Formula, Symmetry, Case, Theory, Displacement of the primary knock-on atom from its lattice site at 3.72 fs [angstrom], Displacement of the primary knock-on atom from its lattice site at 5.62 fs [angstrom], Displacement of the primary knock-on atom from its lattice site at 7.56 fs [angstrom], Displacement of the primary knock-on atom from its lattice site at 10.59 fs [angstrom], Displacement of the primary knock-on atom from its lattice site at 15.88 fs [angstrom], Displacement of the primary knock-on atom from its lattice site at 24.41 fs [angstrom]
aluminum antimonide, F-43m, "struck Al lattice atom, bonded to 4 Sb, 144-atom cell at 0 K, kicked along [-1 0.15 0.55], 46° from pointing at a bonded neighbour, on a line that passes 1.2 Å from the Sb atom 5.0 Å ahead, one trajectory after a recoil of 20.6 eV", r²SCAN molecular dynamics, 0.45, 0.67, 0.90, 1.23, 1.78, 2.65